Computed values

We ran r2SCAN ΔSCF on r2SCAN+rVV10 geometries on a surface Y atom (bonded to 3 O and 3 F; 1.3 Å below the surface's top heavy atom) of fluorinated bixbyite Y2O3(111), with 3.1 bridging F per nm² (remark: its lab check passed, but had no case like this; its calibration, in a metal, may not carry over; less sure for a transition metal in a compound) and found that its Y 3d5/2 BE (vs. E_vac, one-point calibration to experiment) is 162.01 eV.